First-principles data

At the DFT-r2SCAN level, BaPb3 in Pm-3m (remark: doubtful) shows a DOS within ~0.2 eV of EF of 0.369 states/eV per atom and a Fermi velocity averaged over the Fermi surface of 4.470 10⁵ m/s.
At the DFT-PBEsol level, tetragonal Ag1 Ge1 Pd2 in P4/mmm, tetragonal shows a DOS within ~0.2 eV of EF of 0.576 states/eV per atom, a Fermi velocity averaged over the Fermi surface of 4.892 10⁵ m/s, a Voigt–Reuss–Hill shear modulus of 40.31 GPa, an E_Hill of 111.7 GPa, an elastic constant C11 of 204.1 GPa and an elastic constant C12 of 125.8 GPa.
At the DFT-PBEsol level, orthorhombic Ga2 O2 Sc1 Y5 in Amm2, orthorhombic shows a DOS within ~0.2 eV of EF of 0.727 states/eV per atom.
According to DFT (LDA), monoclinic C2 Fe1 P2 Ru3 Sc2 in Cm, monoclinic ((100) in-plane biaxial strain of -0.8%) has a DOS within ~0.2 eV of EF of 0.407 states/eV per atom.
According to r2SCAN+rVV10+SOC, rhombohedral In1 Mg4 Pd1 Pt2 in R-3m, rhombohedral has a DOS within ~0.2 eV of EF of 0.270 states/eV per atom.
According to DFT (LDA), tetragonal Co1 Ni2 Sn1 in P4/mmm, tetragonal (in the RhNi2Sn lattice) has a DOS within ~0.2 eV of EF of 1.295 states/eV per atom, a Fermi velocity averaged over the Fermi surface of 1.382 10⁵ m/s, a spin polarization near EF of -70.34 % and a maximum atom-resolved spin moment of 0.852 Bohr magnetons.
According to optB88-vdW, rhombohedral B3 Ta3 W1 in R3m, rhombohedral has a DOS within ~0.2 eV of EF of 0.438 states/eV per atom.
According to MS2, tetragonal Al1 In3 Sb4 in P4/mmm, tetragonal (remark: doubtful) has a DOS within ~0.2 eV of EF of 0.530 states/eV per atom.
According to DFT-r2SCAN, monoclinic Co4 Pd1 Pt3 in Cm, monoclinic (shear strain of +2.25% between the [100] and [010] directions) has a DOS within ~0.2 eV of EF of 0.698 states/eV per atom, a spin polarization near EF of -65.79 % and a maximum atom-resolved spin moment of 2.137 Bohr magnetons.
According to DFT-HSE06, monoclinic Al5 Rh2 Ti1 in Cm, monoclinic has a DOS within ~0.2 eV of EF of 0.368 states/eV per atom.
According to DFT (LDA), rhombohedral Al3 Cu3 Ru1 in R3m, rhombohedral has a DOS within ~0.2 eV of EF of 0.509 states/eV per atom.
According to r2SCAN+D3(BJ), trigonal Pt1 S6 V1 Zr1 in P3m1, trigonal (in the HfZrPtS6 lattice) has a DOS within ~0.2 eV of EF of 0.341 states/eV per atom, a spin polarization near EF of 81.57 % and a maximum atom-resolved spin moment of 1.419 Bohr magnetons.
According to DFT-HSE06, trigonal Ag2 Bi1 In5 Ni2 in P3m1, trigonal ((0001) in-plane biaxial strain of -1.5%) has a DOS within ~0.2 eV of EF of 0.385 states/eV per atom and an average in-plane normal stress (+ tensile, − compressive) of -1.558 GPa.
According to DFT (LDA), rhombohedral Se2 Ti1 in R-3m, rhombohedral has a DOS within ~0.2 eV of EF of 0.331 states/eV per atom and a Fermi velocity averaged over the Fermi surface of 4.481 10⁵ m/s.
According to WC, rhombohedral Au6 In1 in R-3, rhombohedral has a DOS within ~0.2 eV of EF of 0.316 states/eV per atom.
According to PBEsol+SOC, tetragonal Pt2 Sc1 Zn2 in P4/mmm, tetragonal (in the LaPt2Zn2 lattice) has a DOS within ~0.2 eV of EF of 0.537 states/eV per atom.
According to DFT-r2SCAN, tetragonal W1 Zn7 in I4/mmm, tetragonal has a DOS within ~0.2 eV of EF of 0.230 states/eV per atom.
According to DFT-PBEsol, NbAu in P4/mmm (-1% biaxial strain in the (001) plane) has a DOS within ~0.2 eV of EF of 0.868 states/eV per atom, a Fermi velocity averaged over the Fermi surface of 5.451 10⁵ m/s and an average in-plane normal stress (+ tensile, − compressive) of -1.893 GPa.
According to TM, hexagonal Ag3 Au1 In1 Ni1 in P-6m2, hexagonal (in the NiAuCu3In lattice) has a DOS within ~0.2 eV of EF of 0.310 states/eV per atom.
According to DFT (LDA), trigonal Hf2 N4 Zr3 in P-3m1, trigonal (+3% (0001) biaxial strain, out-of-plane dimension fixed) (remark: doubtful: the average over energy may be far from the value at the Fermi level itself, and can even change the other way) has a DOS within ~0.2 eV of EF of 0.523 states/eV per atom.
According to r2SCAN+SOC, tetragonal Ba1 P1 Pt2 in I4_1/amd, tetragonal ((110) in-plane biaxial strain of +1.5%) has a DOS within ~0.2 eV of EF of 0.323 states/eV per atom.
According to DFT-HSE06, cubic Sn1 W3 in Pm-3n, cubic has a DOS within ~0.2 eV of EF of 0.410 states/eV per atom.
According to DFT-PBEsol, monoclinic C2 Fe1 Y2 in C2/m, monoclinic (+3% (001) biaxial strain, out-of-plane dimension fixed) has a DOS within ~0.2 eV of EF of 0.610 states/eV per atom, a spin polarization near EF of 8.91 %, a maximum atom-resolved spin moment of 0.736 Bohr magnetons, a strain energy of 23.11 meV atom⁻¹ and an average in-plane normal stress (+ tensile, − compressive) of 7.885 GPa.
According to WC, cubic Ba1 Bi1 N3 in Pm-3m, cubic has a DOS within ~0.2 eV of EF of 1.135 states/eV per atom.